DFT results

With optB88-vdW, we obtain for RuCuAl4 (space group P4/mmm) a DOS within ~0.4 eV of EF of 0.371 states/eV per atom. With r2SCAN, we obtain for the trigonal MgCd2Te3 (11-20) surface (space group P3m1, #156) (9.3 Å film) a theoretical Eg (direct) of 2.149 eV. Calculations on trigonal WMoS2Se2 (space group P3m1, #156) with PBE+D3(BJ) yield an a-axis lattice constant of 3.212 Å and a length of lattice vector c of 12.43 Å. Calculations on a 2D form of hexagonal InGaSe2 (space group P63mc, #186) (3 layers) with optB88-vdW yield a theoretical Eg (direct) of 0.804 eV. With r2SCAN, we obtain for orthorhombic ScPdZn (space group Cmcm, #63) a volume per atom of 17 Å³/atom. Calculations on a Rb dopant on a Cs site in tetragonal CsO2 (1 in 8) with PET-OMat-S (machine-learned potential) yield a ΔE_sub of 0.1 eV. Calculations on a Ga dopant on a Si site (site 3 of 6) in monoclinic Si6CGe5 (space group Cm, #8) (1 in 18) with PET-OMat-S (machine-learned potential) yield a ΔE_sub of 0.1 eV. With PBEsol, we obtain for neutral Si on the N site (site 4 of 4) in alpha-Si3N4 (28-atom cell) an average outward movement of the atoms coordinating the defect site of 0.214 Å and a maximum host-atom displacement of 0.279 Å. With PBE, we obtain for a Mn dopant on a Zn site in tetragonal CuZnO2 (space group P-4m2, #115) (1 in 8) a DOS within ~0.4 eV of EF of 0.458 states/eV per atom, a near-EF spin polarization of -40.53 % and a net spin magnetization integrated over the cell of 6.714 Bohr magnetons. With PBEsol0, we obtain for the (11-20) surface of InAlSbAs (space group P3m1) (15.3 Å film) a theoretical bandgap of 1.7 eV. Calculations on the rhombohedral Pb2SSe (11-20) surface (space group R-3m, #166) (6.5 Å film) with LDA (remark: doubtful: it includes the strain energy of another functional's geometry) yield a surface energy σ of 0.8 J/m². Calculations on the rhombohedral PbSnSSe (11-20) surface (space group R3m, #160) (6.4 Å film) with LDA yield an E_vac − E_CBM of 4.4 eV. With PBE+D2, we obtain for neutral Co on the Ge site (next to 3 Co and 6 Ti) in trigonal Ti3Co3Ge2Si (space group P3, #143) (27-atom cell) (remark: doubtful: the average over energy may be far from the value at the Fermi level itself, and can even change the other way) a DOS within ~0.4 eV of EF of 0.789 states/eV per atom. With PBE, we obtain for Ga substituting for Ge (site 2 of 5) in Ge5Si3C4 (space group Pm) (10% Ga) a DOS within ~0.4 eV of EF of 0.076 states/eV per atom. With RPBE, we obtain for a thin film exposing the (101) face of PdPt (about 11 Å thick ({111} on the underlying cubic axes), with Au for the outermost Pd) (remark: doubtful) a DOS within ~0.2 eV of EF of 1.577 states/eV per atom. With HSE06@PBE, we obtain for a 2D form of monoclinic Bi4SeS5 (space group Pm, #6) (2 layers) a theoretical Eg (direct) of 1.098 eV. With PBE+D3(BJ), we obtain for a 2D form of monoclinic HfZrN2Cl2 (space group C2/m, #12) (1 layer) a formation energy per atom of -1.9 eV per atom. Calculations on monoclinic Hf2SnSiO8 (space group Pm, #6) with PBE yield an effective mass of electrons of 0.44 mₑ. With PBE, we obtain for a 2D form of ScSb3Te6 an ionisation energy of 5.2 eV. Calculations on the (001) surface of CaBi2 (space group Cmcm) (4.5 Å film) with AM05 (remark: doubtful) yield a DOS within ~0.2 eV of EF of 0.836 states/eV per atom. Calculations on triclinic CdMgZnO3 (space group P1, #1) with r2SCAN yield a harmonic average of the effective mass of holes over crystal directions of 0.848 mₑ and an energy of mixing ΔE_mix (reference states: CdZn2O3 and CdMg2O3, both in space group R3) of -2.228 meV per atom. Calculations on a C dopant on a N site in tetragonal ZrN (space group I4/mmm, #139) (under -3% of biaxial strain in the (001) plane, 25% C) with PBE yield an a-axis lattice constant of 3.153 Å, a length of lattice vector c of 4.713 Å, an average distance from the dopant site to its 6 nearest neighbors of 2.252 Å and a change in average atomic volume of 1.188 %. Calculations on hexagonal In2Bi (space group P63/mmc, #194) with r²SCAN+D4 yield a DOS within ~0.4 eV of EF of 0.426 states/eV per atom. Calculations on a neutral O vacancy defect (3-fold site) in rhombohedral LaSc2BiO6 (space group R3, #146) (30-atom cell) with PBEsol yield an average outward movement of the atoms coordinating the defect site of 0.139 Å and a maximum host-atom displacement of 0.669 Å. With r2SCAN, we obtain for TaWSi4 (space group Cmmm) a DOS within ~0.2 eV of EF of 0.221 states/eV per atom. Calculations on 2H-WSSe (space group P63mc) with PBE+D3(BJ) yield an a-axis lattice constant of 3.214 Å and a length of lattice vector c of 12.43 Å. Calculations on a Hf dopant on a Ti site in rock-salt TiC (space group Fm-3m, #225) (1 in 16) with PW91 yield a DOS within ~0.4 eV of EF of 0.157 states/eV per atom. Calculations on the (110) surface of RhCoAl2 (space group P4/mmm) (8.3 Å film) with WC yield a DOS within ~0.2 eV of EF of 0.519 states/eV per atom, a near-EF spin polarization of -18.52 % and a largest local magnetic moment (spin contribution) of 0.401 Bohr magnetons. With PBE, we obtain for a thin film exposing the (010) face of NbV (about 14 Å thick ({110} on the underlying cubic axes), with Cr for the outermost V) a theoretical bandgap of 0.0 eV. With PBEsol, we obtain for trigonal ZrRuP (space group P31m, #157) a DOS within ~0.4 eV of EF of 0.515 states/eV per atom. With SevenNet-0 (machine-learned potential), we obtain for the monoclinic MnCu5 (001) surface (space group P2/m, #10) (12.7 Å film) a surface energy σ of 1.0 J/m². Calculations on rhombohedral BaGeF6 (space group R-3m, #166) with PBE+D3 yield a theoretical Eg (direct) of 5.399 eV.